Formula & Space group & Case & Functional & Remark & Energy of substitution [eV] \\
\hline
Ni1 Ta3 & Pm-3n, No. 223 & substitutional Co impurity at the Ni site (Co_Ni), 1 in 8 & DFT (PBEsol) & - & -0.11 \\
Mo2 Si1 & I4/mcm, No. 140 & substitutional Ta impurity at the Mo site (Ta_Mo), 1 in 16 & HSE06 hybrid DFT & - & -0.66 \\
Al6 As5 Sb1 & Pmm2, No. 25 & substitutional Si impurity at the Al site (Si_Al) (site 1 of 4), 1 in 12 & vdW-DF3-opt1 & doubtful: it includes the strain energy of another functional's geometry & 1.77 \\
Hf3 N6 Nb1 Ta2 & P3m1, No. 156 & substitutional C impurity at the N site (C_N) (site 4 of 6), 1 in 24 & MACE-MPA-0 (machine-learned potential) & - & 1.40 \\
ordered GaP0.25As0.75 & P-4m2, No. 115 & substitutional Te impurity at the P site (Te_P), 1 in 4 & HSE06 hybrid DFT & doubtful & 1.46 \\
Pd5 Pt1 & P-6m2, No. 187 & substitutional Fe impurity at the Pd site (Fe_Pd) (site 2 of 3), 1 in 45 & PET-OMat-S (machine-learned potential) & - & -0.81 \\
B1 Pt2 & P63/mmc, No. 194 & substitutional Ag impurity at the Pt site (Ag_Pt), 1 in 16 & HSE06 hybrid DFT & doubtful: it includes the strain energy of another functional's geometry & 0.70 \\
C1 N1 Ta2 & P-6m2, No. 187 & substitutional Si impurity at the C site (Si_C), 1 in 8 & HSE06 hybrid DFT & - & 3.62 \\
Cd2 Pb3 S5 & C2/m, No. 12 & substitutional Sb impurity at the Pb site (Sb_Pb) (site 1 of 2), 1 in 9 & DFT (PBEsol) & - & 1.44 \\
Ti3AlC & R-3m & Bi substituting for Ti, 1 in 21 & MACE-MPA-0 (machine-learned potential) & - & 4.10 \\
Br2 Cl2 Hf1 & P2/c, No. 13 & substitutional Bi impurity at the Hf site (Bi_Hf), 1 in 6 & MS-B86bl & doubtful: it includes the strain energy of another functional's geometry & 5.57 \\
Ca8PtIn2 & P-1 & Ag substituting for In, 1 in 6 & r2SCAN meta-GGA & - & 1.05 \\
Bi2 O4 Sr1 & C2/m, No. 12 & substitutional Na impurity at the Sr site (Na_Sr), 1 in 4 & vdW-DF2 & doubtful: it includes the strain energy of another functional's geometry & 4.79 \\
rock-salt PuP & - & substitutional As impurity at the P site (As_P), 1 in 16 & PET-OMat-S (machine-learned potential) & - & 0.38 \\
Al1 Fe3 & P4/mmm, No. 123 & substitutional Mn impurity at the Fe site (Mn_Fe) (next to 2 Al and 12 Fe), 1 in 24 & r2SCAN meta-GGA & - & 0.45 \\
ordered Hf2Ge0.5Si0.5 & P4/mcc, No. 124 & substitutional Zr impurity at the Hf site (Zr_Hf), 1 in 16 & r2SCAN meta-GGA & - & -0.09 \\
antifluorite Mg2Si & - & substitutional Bi impurity at the Si site (Bi_Si), 1 in 16 & SevenNet-0 (machine-learned potential) & - & -0.06 \\
Al5 Nb1 Ti1 W1 & P4/mmm, No. 123 & substitutional Ga impurity at the Al site (Ga_Al) (next to 6 Al, 2 Nb, 2 Ti and 2 W), 1 in 20 & DFT (PBEsol) & - & 0.07 \\
MnFePt4Ga2 & P4/mmm & Al substituting for Fe, 1 in 4 & PET-OMat-S (machine-learned potential) & - & -1.41 \\
CaF2 & Fm-3m & Te substituting for Ca, 1 in 8 & DFT-LDA & doubtful: it includes the strain energy of another functional's geometry & 10.44 \\
In4 Mg1 Mn1 Se8 & R3m, No. 160 & substitutional Bi impurity at the Se site (Bi_Se) (next to 3 In and 1 Mg), 1 in 16 & SevenNet-l3i5 (machine-learned potential) & not the ground state & 1.83 \\
M'-LuTaO4 & - & substitutional Mo impurity at the Lu site (Mo_Lu), 1 in 4 & DFT (PBEsol) & - & 6.42 \\
A15 Ta3Au & Pm-3n & As substituting for Au, 1 in 8 & r2SCAN meta-GGA & - & -0.75 \\
rock-salt HfN & Fm-3m & Mg substituting for Hf, 1 in 27 & HSE06 hybrid DFT & doubtful & 0.77 \\